[RPBE//rev-vdW-DF2] dissociation of adsorbed CH₃CHCH into adsorbed CH₃CHC and H on the Al/Co-terminated CoAl(110) surface: activation barrier from the adsorbed reactant = 0.31 eV
[rev-vdW-DF2] reaction Co(EtCp)2* → Co(cyclo[C(CHCH3)CHCHCHCH])(EtCp)* + H* on Co(0001) (remark: this method missed its lab check): activation barrier from the adsorbed reactant = 0.67 eV, energy of the transition state relative to the gas-phase reactant = -1.16 eV
[optB88-vdW//rev-vdW-DF2] the reaction SiH2I* → SiH2* + I* on Si-terminated tetragonal MoSi2(112) (remark: the same calculation in rev-vdW-DF2 missed its lab check): activation barrier from the adsorbed reactant = 0.40 eV
[RPBE//rev-vdW-DF2] loss of one H atom from adsorbed Ir(CH₂CHCH₂)₂ to the Ir(211) surface, leaving Ir(CH₂CHCH₂)(CH₂CCH₂)* and H*: activation barrier from the adsorbed reactant = 0.58 eV
[r²SCAN+rVV10//rev-vdW-DF2] dissociation of adsorbed N₂H₄ into adsorbed NH₂NH and H on Mo(110) with 1.7 preadsorbed Cp ligands per nm², supercell area of 1.75 nm² (remark: the same calculation in rev-vdW-DF2 missed its lab check on clean surfaces' barriers): activation barrier from the adsorbed reactant = 0.45 eV, reverse activation barrier from the separately adsorbed products = 1.87 eV
[r²SCAN+rVV10//rev-vdW-DF2] the reaction Ti(C2H5)CpCl2* → Ti(C2H4)CpCl2* + H* on Al-terminated γ-TiAl(110) (remark: the same calculation in rev-vdW-DF2 missed its lab check; the energy of spin polarization is rev-vdW-DF2's; the barrier may be too low, as DFT didn't follow the whole path; the barrier may be far too high, as the path may not begin at the reactant's lowest pose; the slab's lower magnetic state isn't used): activation barrier from the adsorbed reactant = 1.06 eV
[RPBE//rev-vdW-DF2] the reaction H2O* → OH* + H* on Rh(111) precovered with 9.9 CO per nm², 1.01 nm² cell: activation barrier from the adsorbed reactant = 1.58 eV, reverse activation barrier from the separately adsorbed products = 0.74 eV, energy of the transition state relative to the gas-phase reactant = 1.60 eV, energy of the transition state less that on the clean surface, both relative to the gas = 0.67 eV
[r²SCAN+rVV10//rev-vdW-DF2] dissociation of adsorbed SiIN(CH₃)₂ into SiN(CH₃)₂* and I* on Si-terminated C54 TiSi₂(111) (remark: the same calculation in rev-vdW-DF2 missed its lab check): activation barrier from the adsorbed reactant = 0.48 eV
[rev-vdW-DF2] the reaction CH3NH2* → CH2NH2* + H* on Ru(10-11) (remark: this method missed its lab check): activation barrier from the adsorbed reactant = 0.58 eV, energy of the transition state relative to the gas-phase reactant = -0.84 eV
[optB88-vdW//rev-vdW-DF2] Mo(NH₃)F₅* → Mo(NH₃)F₄* + F* on the Mo/N-terminated β-Mo₂N(001) surface (remark: the same calculation in rev-vdW-DF2 missed its lab check): activation barrier from the adsorbed reactant = 0.19 eV
[RPBE//rev-vdW-DF2] loss of one H atom from adsorbed CCHNHC to the Ni(111) surface, leaving CCHNC* and H*: activation barrier from the adsorbed reactant = 1.65 eV
[RPBE//rev-vdW-DF2] reaction cyclo[C(CC)CCHCHCH]* → cyclo[CCCHCHCH]* + C2* on Al/Ir-terminated IrAl(110) (remark: a much lower path may exist): activation barrier from the adsorbed reactant = 1.66 eV
[optB88-vdW//rev-vdW-DF2] bond scission of adsorbed Al(C₂H₅)Cl that gives AlCl* and C₂H₅* on the Al-terminated (110) surface of Al₃Ti (remark: the same calculation in rev-vdW-DF2 missed its lab check; the top lies below the separated reactants or products): activation barrier from the adsorbed reactant = 0.41 eV
[RPBE//rev-vdW-DF2] cyclo[CH(SiCl)CHCHCHCH]* + * → cyclo[CH(Si)CHCHCHCH]* + Cl* on CoSi(100) (Co/Si-terminated) (remark: the saddle has no imaginary mode on a rigid slab; the saddle is mainly another motion than the bond's breaking): activation barrier from the adsorbed reactant = 0.44 eV
[rev-vdW-DF2] C₂H₅_ad → C₂H₄_ad + H_ad on IrSi (011) (Si-terminated, axes b < a < c) (remark: this method missed its lab check): activation barrier from the adsorbed reactant = 1.30 eV
[RPBE//rev-vdW-DF2] the reaction SiF2N(CH3)2* → SiFN(CH3)2* + F* on Si-terminated CoSi2(111): activation barrier from the adsorbed reactant = 0.92 eV